Simulation summary

r²SCAN run on N at the Σ17 (530)[001] symmetric tilt grain boundary in bcc Mo, most stable site, one solute atom per 0.87 nm² finished: r_min(N–Mo) measured from the solute = 2.02 Å, Bader charge of solute N = -1.53 e, Voronoi volume V_V of solute N = 9.9 Å³